Computed values

optB88-vdW gives neutral Vac_{Al} (site 3 of 3) in AgAl₆ (I4/mmm) (35-atom supercell, Ag-rich conditions) (remark: doubtful: it includes the strain energy of another functional's geometry) an E_form of 0.3 eV. HISS gives the GeSi₂(0 1 0) surface (P2₁/m) (hydrogen-terminated film, 7.8 Å thick) an ionization energy of 5.3 eV. DFT-HSE06 predicts that a neutral Ni vacancy in SrNiSi (P4/nmm) (24-atom cell, from the pure elements) (remark: doubtful: it includes the strain energy of another functional's geometry) has an E_form of 1.0 eV. r2SCAN+rVV10 predicts that MnTa₂F₁₂ (P1̄) has a max. atomic spin moment m_s of 4.424 Bohr magnetons. DFT-PBEsol gives Pt_{Ti} (site 1 of 2) in D024 TiPd₃ (site fraction 1/12) (remark: doubtful) a ΔE_sub of 2.7 eV. DFT-PBEsol gives neutral Ni_{La} in MgLa₂Ni₄Ge₃ (P4̄m2) (30-atom supercell) an electronic DOS in a window of about ±0.4 eV centered on the Fermi energy of 0.694 states/eV per atom. DFT-PBEsol gives the (001) surface of Ta5Ru6Pt (Immm) (6.3 Å film) an electronic DOS in a window of about ±0.2 eV centered on the Fermi energy of 0.871 states/eV per atom. r2SCAN+D3(BJ)-ATM predicts that Rb2VCl4Br2 (I4/mmm) has an E_form of -1.8 eV per atom. DFT-PBEsol gives Cd_{Ga} (site 2 of 3) in Zr₂RuGa₈ (P4/mmm) (site fraction 1/32) an electronic DOS in a window of about ±0.4 eV centered on the Fermi energy of 0.364 states/eV per atom. HSE06+D3 gives a nanosheet of VCl₃ (P3̄1m) (1L nanosheet) an electron affinity (EA) of 5.2 eV. DFT-r2SCAN gives the KZn₄P₃(112̄0) surface (R3̄m) (10.0 Å slab) a computed energy gap of 1.1 eV. vdW-DF-cx gives TaNbMo₂S₈ (Pmm2) an electronic DOS in a window of about ±0.4 eV centered on the Fermi energy of 0.356 states/eV per atom.